According to PBEsol + harmonic transition-state theory on rescaled r2SCAN geometries and vibrations, H migration by the interstitial mechanism in WC (P-6m2) (no tunneling, in the fastest direction, along [001], under 1 bar of H2, as if the solution stayed dilute and no compound formed) (remark: not checked against measurements) has a log10 of the permeability in atoms/(m s) (100 °C) of 5.4, a log10 of the permeability in atoms/(m s) (400 °C) of 11.8 and a log10 of the permeability in atoms/(m s) (800 °C) of 14.9.